{"formula": "tetragonal Ta3NbRh4", "sg": "I4/mmm, #139", "xc": "hybrid DFT (HSE06)", "lowest zone-centre optic mode frequency (negative when imaginary) [cm⁻¹]": 72.34}